Calculated properties

At the a mean-field microkinetic model on RPBE//rev-vdW-DF2 (worse than guessing on published processes) level, thermal ALD of Rh on Rh(111) from RhF6, then CH3CH(CH3)OH (doses: 10 Pa for 2 s then 100 Pa for 10 s, with 5 s purges) (remark: this model missed its lab check; saturation is unsure, as dense layers rebuild the surface; no growth of Rh, with solid RhF3 favoured; that may be false, as this functional puts deposition too far uphill) shows a net number of Rh atoms deposited per unit area per cycle at 100 °C of 0.00 atoms/nm², a net number of Rh atoms deposited per unit area per cycle at 200 °C of 0.00 atoms/nm² and a net number of Rh atoms deposited per unit area per cycle at 300 °C of 0.00 atoms/nm².